Computed values

## SrMgPd6 (space group P4/mmm)
GGA-PBEsol results
remark: without LO-TO splitting
highest optical phonon frequency at Γ: 272 cm⁻¹

## Pb4S3Se3Te2 (space group P3m1)
rVV10 results
remark: without LO-TO splitting
highest optical phonon frequency at Γ: 226 cm⁻¹